wurtzite GaN co-doped with Mg (25% of cation sites) and W (8.33% of cation sites), σ = 0, monodomain, single SQS configuration, Ga32Mg12W4N48
functional: r2SCAN+rVV10
remark: not checked against measurements
elastic stiffness C11: 275 GPa
elastic stiffness C12: 114 GPa
elastic stiffness C13: 93 GPa
elastic stiffness C33: 275 GPa
elastic stiffness C44: 75 GPa

the gas-phase dissociation MnOBr2 → MnBr2 + O
functional: ωB97M-V//ωB97X-D3(BJ)
remark: not checked against measurements
bond cleavage energy at 0 K: 2.12 eV

RhSi [P2_13, cubic], Rh vacancy
functional: r2SCAN + dilute-defect thermodynamics
remark: this method missed its lab check on diffusion in compounds
effective defect formation energy E_f,eff from the local Arrhenius slope of concentration at 300 °C, stoichiometric compound: 1.14 eV
effective formation energy at 300 °C with 0.2 at.% excess Rh: 2.22 eV
effective formation energy at 300 °C with 0.2 at.% excess Si: 0.00 eV

β-Si3N4, N-on-Si antisite defect, charge 0, spin 1/2, about C1 symmetry, nucleus: N with 3 N at 1.41 to 1.44 Å, part of the defect and with the most spin
functional: DFT-HSE06
Np↑ − Np↓ in the atom's PAW sphere: 0.356 electrons